{"compound": "Mn2FeCl6", "space_group": "P2/m", "method": "r²SCAN+U+rVV10", "volumetric mass density [g/cc]": 3.21, "energy relative to competing phases [meV atom⁻¹]": 14}
{"compound": "Na2Fe(SO4)F2", "space_group": "C2/c", "method": "DFT (r2SCAN)", "volumetric mass density [g/cc]": 3.24, "energy relative to competing phases [meV atom⁻¹]": 58, "cohesion energy [eV atom⁻¹]": 4.36}
{"compound": "CaCeF6", "space_group": "Amm2", "system": "no spin", "method": "DFT (r2SCAN)", "volumetric mass density [g/cc]": 4.80, "cohesion energy [eV atom⁻¹]": 5.45, "experiment": "CaCeF6 (hexagonal): density 5.01 g/cm³ (X-ray density)"}
{"compound": "cubic rubidium magnesium hydride", "method": "DFT (r2SCAN)", "volumetric mass density [g/cc]": 2.72, "energy relative to competing phases [meV atom⁻¹]": 8, "cohesion energy [eV atom⁻¹]": 2.22}